1. wurtzite aluminum nitride, point defect Ge<sub>Al</sub>, charge 0, spin 1/2, about Cs symmetry, nucleus: Al with 4 N at 1.86 to 1.89 Å, 3.2 Å from the atom with the most spin: DD-PBE0 on HSE06 geometries (remark: this charge is never the stable one; the isotropic part lacks core polarization) isotropic ²⁷Al hyperfine coupling a 20.6 MHz, axial ²⁷Al hyperfine coupling b (A∥ = a + 2b) 2.02 MHz
2. alpha-Al2O3 (space group R-3c), Zr on Al's site, charge 0, spin 1/2, about C1 symmetry, nucleus: Al with 6 O at 1.83 to 1.98 Å, 3.64 Å from the atom with the most spin: DD-PBE0 on HSE06 geometries (remark: the isotropic part lacks core polarization) isotropic ²⁷Al hyperfine coupling a 16.8 MHz, axial ²⁷Al hyperfine coupling b (A∥ = a + 2b) 0.93 MHz